Simulation summary

crystal, case, theory, work function [eV]
LaSr, "(11-20)-oriented slab, ≈8 Å thick, Sr → Ca substitution at the outermost Sr sites", DFT (PBE), 2.8